First-principles data

At the rev-vdW-DF2 level, SiH₃Cl(ads) → SiH₂Cl(ads) + H(ads) on MoSi₂(112) (tetragonal, Si termination, Br precoverage 6.5 nm⁻²) (simulation cell of 1.24 nm² in the surface plane) (remark: this method missed its lab check on clean surfaces' barriers; the surface itself rearranges; the layer rearranges into a higher form than its reference, and a lower one may exist; the layer has a lower arrangement that the search missed; the barrier may be too high, as the path starts above the reactants' lowest state) shows a reverse activation energy relative to the separately adsorbed products of 0.89 eV. According to rev-vdW-DF2, Si₂H₆* decomposition to 2 SiH₃* on the acetylacetonate-covered Ru(0001) surface (1.9 ligands/nm²) (1.59 nm² cell, acac: acetylacetonate) (remark: this method missed its lab check on clean surfaces' barriers; a bond is so stretched that an adsorbate may be little more than its pieces; the barrier may be too high, as the path starts above the reactants' lowest state; an earlier saddle may be higher) has a reverse activation energy relative to the separately adsorbed products of 1.07 eV. At the r²SCAN+rVV10//rev-vdW-DF2 level, the reaction NiCl₂* → NiCl* + Cl* on Si-terminated NiSi₂(111) precovered with 8.7 Cl per nm² (simulation cell of 1.15 nm² in the surface plane) (remark: the same calculation in rev-vdW-DF2 missed its lab check on clean surfaces' barriers; the surface itself rearranges; the layer rearranges into a higher form than its reference, and a lower one may exist; the saddle has no imaginary mode on a rigid slab) shows a reverse activation energy relative to the separately adsorbed products of 1.01 eV. At the rev-vdW-DF2 level, dissociation of adsorbed Si₂H₆ into 2 adsorbed SiH₃ on Mo(321) at a Br precoverage of 6.3 nm⁻² (simulation cell of 1.11 nm² in the surface plane) (remark: this method missed its lab check on clean surfaces' barriers; the layer rearranges into a higher form than its reference, and a lower one may exist; the barrier may be far too high, as the path may not begin at the reactant's lowest pose; only an estimate, as no saddle converged) shows a reverse activation energy relative to the separately adsorbed products of 3.04 eV. At the rev-vdW-DF2 level, the reaction SiCl₄* → SiCl₃* + Cl* on Ru/Si-terminated CsCl-type RuSi(110) precovered with 14.4 Si per nm² (simulation cell of 0.97 nm² in the surface plane) (remark: this method missed its lab check on clean surfaces' barriers; the surface itself rearranges; DFT didn't follow the whole path) shows a reverse activation energy relative to the separately adsorbed products of 1.57 eV. According to RPBE//rev-vdW-DF2, SiH₂Cl₂(ads) → SiH₂Cl(ads) + Cl(ads) on WSi₂(112) (tetragonal, Si termination, W precoverage 18.5 nm⁻²) (simulation cell of 1.24 nm² in the surface plane) (remark: an adsorbed state may be short-lived; the layer is metastable; only an estimate, as no saddle converged; further bonds break past the saddle) has a reverse activation energy relative to the separately adsorbed products of 1.33 eV. At the RPBE//rev-vdW-DF2 level, the reaction SiH3Cl* → SiH2Cl* + H* on Si-terminated PtSi(011) (axes b < a < c) precovered with 5.1 F per nm² (1.58 nm² cell) (remark: the surface itself rearranges; the layer rearranges into a higher form than its reference, and a lower one may exist; the products may have a lower form, or attract; the top lies below the separated reactants or products) shows a reverse activation energy relative to the separately adsorbed products of -0.26 eV. According to rev-vdW-DF2, the reaction H2* + Cl* → HCl* + H* on Al-terminated RuAl(100) precovered with 5.6 Cl per nm² (simulation cell of 1.07 nm² in the surface plane) (remark: this method missed its lab check on clean surfaces' barriers; an adsorbed state may be short-lived; the search may have missed a lower arrangement of the layer) has a reverse activation energy relative to the separately adsorbed products of 0.58 eV.